Simulation summary

## low-density amorphous InGaZnO4 (4.75 g/cm³), In atom (bonded to 4 O; to 5 O without the defect; 2.37 Å from the defect) at an O vacancy holding one H (charge +1; as H on metal; the missing O was bonded to 2 In and 1 Ga; nearest metals Ga at 1.7 Å, In at 2.0 Å, In at 2.4 Å, Ga at 3.3 Å and Zn at 3.8 Å)
DFT (r2SCAN) results
remark: not checked against measurements; a learned potential made the glass; without the cell's charged background, about 0.2 eV higher per unit of positive charge; with the core hole its sign may differ
initial-state In 1s core-level binding energy shift relative to the In average in the defect-free film: 0.69 eV
initial-state In 1s core-level binding energy shift relative to the same atom in the defect-free structure: 0.82 eV